Simulation summary

Cu<sub>2</sub>Fe<sub>2</sub>Te<sub>3</sub>S (C2)
functional: PBEsol
remark: not the ground state
mean distance from the Fe site to its 4 nearest neighbours: 2.416 Å